Computed values

compound  symmetry  system  theory  remark  result
YGe₃O₆H₃  R3m  at the lattice parameters of ScGe₃O₆H₃  r2SCAN meta-GGA  -  average nearest-neighbor distance 1.408 angstrom; average nearest-neighbor distance at the 6-coordinate Y site 2.243 angstrom
AlCdCuSe₃  Cm  -  DFT (PBEsol)  -  calculated smallest valence-to-conduction band gap at the same k-point 0.218 eV
K₃AsS₄  I-43m  -  HSE06+BSE  -  exciton binding energy (lowest direct state) 1.148 eV
NaGaGeSe4  I-4  -  DFT (PBEsol)  without LO-TO splitting  top zone-centre optical mode 279 1/cm
NiFeCaSi₂  I-4m2  (001)-plane biaxial strain: -3%, cell clamped out of plane  r2SCAN-L  -  electronic density of states near the Fermi level (within about 0.2 eV) 0.413 states/eV per atom; strain energy 28.52 meV/atom; avg. in-plane stress (+ = tension) -10.45 GPa
CuCoRhF6  P312  -  rSCAN  -  magnetic moment per atom 0.33 μB per atom
Fe₂Ca₃O₅F₂  I4/mmm  -  MACE-MPA-0 (machine-learned potential)  -  bulk elastic modulus 118 GPa
AgHfF₆  Fm-3m  -  r2SCAN meta-GGA  -  calculated E_g 0.00 eV
In₂TiZr₃C₂  P3m1  -  r2SCAN+rVV10  -  electronic density of states near the Fermi level (within about 0.2 eV) 0.267 states/eV per atom
RhKGeS₄  Imma  -  LC-ωPBE  -  calculated smallest valence-to-conduction band gap at the same k-point 5.565 eV; median energy of optical transitions 9.397 eV
VZrPt2S8  P3m1  at 1 GPa  rev-vdW-DF2  -  mean atomic volume 18.6 Å3/atom
InB3N4  Cm  -  revPBE0  -  calculated smallest valence-to-conduction band gap at the same k-point 2.633 eV
Al₃Ga₂PAs₄  Imm2  -  GW (G0W0 from PBEsol)  -  calculated smallest valence-to-conduction band gap at the same k-point 1.986 eV
Kr  Fm-3m  at 2 GPa  HSE06+D3  -  mean atomic volume 38.0 Å3/atom
Sc₃AsSeS  Imm2  -  DFT (PBEsol)  -  wavenumber of the lowest-lying optical phonon at the Brillouin zone centre (negative if imaginary) 98.08 1/cm
InGa2  I4/mmm  +1% biaxial strain in the (001) plane  HSE12s  -  electronic density of states near the Fermi level (within about 0.2 eV) 0.381 states/eV per atom; average v_F 14.57 10⁵ m/s
MgAl2Te4  Ama2  on the lattice of MgGa2Te4  r2SCAN meta-GGA  -  bulk elastic modulus 31 GPa
ZrPtS4  P2/m  -  r2SCAN+D3(BJ)  -  distance from platinum to the closest atom in its first coordination shell 2.418 angstrom; longest center-to-vertex distance in the Pt coordination polyhedron 2.436 angstrom
Ga₃PAs₂  Immm  at the lattice parameters of In₃PAs₂  rVV10  -  calculated E_g 0.00 eV
SnCr₂NiO₆  R3  (11-20)-plane biaxial strain: +1.5%, cell clamped out of plane  PBEsol+DMFT  -  maximum long-time d-shell magnetic moment in the paramagnetic phase 2.944 μ_B; highest instantaneous on-site magnetic moment of the d electrons 3.075 μ_B
Sc2GeSe  Cmcm  -  r2SCAN meta-GGA  -  mean atomic volume 19.8 Å3/atom
C₇H₉NO₂S  P1  -  rev-vdW-DF2  -  electron effective mass m* 7.49 m_0
C₂H₂BClF₃N  P-1  pressurized to 1 GPa  M06-SX  doubtful  hole conductivity effective mass (directional harmonic mean) 3.656 m_0
NiCo₃Ca₂Si₄  C222  -  DFT (PBEsol)  -  formation energy from the elements -0.68 eV/atom